DFT results

Compound  Theory  Remark  Formation energy when neutral (from α-Sn, H2 gas and bcc Mo) [eV]
complex of Sn_Mo and a nearby H adatom in unsupported monolayer 2H-MoS$_2$  rev-vdW-DF2  not checked against measurements  5.36